Calculated properties

fluorinated wurtzite ZnO(10-10), with 11.9 F per nm², ligand transfer F* + SiHCl3 → Cl* + SiHFCl2, which hands Cl to a top Zn atom (originally bonded to 4 F and 1 O), 1.34 nm² cell / rev-vdW-DF2//r2SCAN+rVV10 (remark: r2SCAN+rVV10 missed its lab check on barriers; a higher saddle may lie on the way; a more strongly bound state lies off this path; includes a rearrangement after desorption; the saddle covers only a later part of the step; the surface is metastable, as it has a lower form) / maximum energy climb along the path through desorption, from any state to a later one 0.68 eV
α-quartz SiO₂(0001) with a surface F density of 9.7 nm⁻², etch step (*O)2SiF2 + HF(g) + NH3(g) → (*O)SiF3 + *OH + NH3(g) (HF breaking the Si-O back bond, with NH3 as the proton's relay), 1.44 nm² cell / HSE06-D3(BJ)//r2SCAN+rVV10 with a ωB97M-V cluster correction (remark: r2SCAN+rVV10 missed its lab check on barriers; a barrierless path may exist; a better way to the gas may need less; a higher saddle may lie on the way; the saddle covers only a later part of the step) / overall activation barrier including desorption (largest uphill energy difference from any state to a later one) 0.77 eV